First-principles data

r²SCAN+rVV10 gives Zn₃Sb₂P₄ (P-1) a density of 4.54 g/cm³, an energy above competing phases of 64 meV/atom and a cohesive energy of 2.92 eV/atom.
DFT-r2SCAN gives the barium cobalt tin nitride BaCo₂SnN₂ (P-1) a density of 6.02 g/cm³, an energy above competing phases of 82 meV/atom, a cohesive energy of 4.32 eV/atom and a states at Fermi level of 0.50 per eV per atom.
r²SCAN+rVV10 predicts that Ge₄Se₃S (P-1) has a volume of 23.0 Å³/atom.
DFT-r2SCAN gives the Fe-Pd-Al compound Fe₂PdAl₃ (Pmmm) a formation energy of -0.42 eV/atom.